Crystal  Symmetry  Theory  Theoretical band gap [eV]
Mg2Cd3S5  I-4m2  HSE12  3.25